DFT results

| compound | space group | functional | avg. distance from In to its 12 NNs [Å] |
|---|---|---|---|
| Sc4Cu4Al4In3Sn | No. 71 | DFT (r2SCAN) | 2.927 |
| TlInAs2P4Se12 | P1 | hybrid DFT (HSE06) | 3.678 |